First-principles data

Q: What does PBEsol+DMFT give for LaCoAl5 (P4/mmm)?
A: The maximum long-time d-shell magnetic moment in the paramagnetic phase is 0.071 μB, the maximum equal-time d-shell moment is 1.336 μB and the QP mass enhancement is 1.094.

Q: What does PBEsol give for orthorhombic ClCsI4K4 (Immm)?
A: The me* is 0.35 m_0.